First-principles data

r2SCAN+rVV10 gives the (010) surface of VW3Si8 (Immm) (3.9 Å film) (remark: doubtful: it includes the strain energy of another functional's geometry) a surface energy of 2.73 J m⁻².
DFT-PBE gives the (100) face of LaNiAlSb (lanthanum nickel aluminum antimonide) (Pmn2_1) (t_film = 4.2 Å) a surface energy of 0.76 J m⁻².
MACE-MPA-0 (machine-learned potential) predicts that the (110) surface of VN (F-43m) (13.8 Å film) has a surface energy of 1.10 J m⁻².
DFT-PBE predicts that the (100) face of intermetallic TaMo (Cmmm) (t_film = 9.6 Å) (remark: doubtful: it includes the strain energy of another functional's geometry) has a surface energy of 3.27 J m⁻².
DFT-PBE predicts that the (110) surface of SnS2 (I-42d) (7.6 Å film) (remark: doubtful: it includes the strain energy of another functional's geometry) has a surface energy of 0.55 J m⁻².
rSCAN gives the (100) face of CaBe2Ge2 (calcium beryllium germanide) (P4/nmm) (t_film = 7.9 Å) (remark: doubtful: it includes the strain energy of another functional's geometry) a surface energy of 0.91 J m⁻².
MACE-MPA-0 (machine-learned potential) gives the (11-20) face of InGaZnO4 (indium gallium zinc oxide) (R3m) (t_film = 4.9 Å) a surface energy of 1.09 J m⁻².
DFT-PBE predicts that the (100) face of scrutinyite-type SnO2 (t_film = 4.8 Å) has a surface energy of 1.39 J m⁻².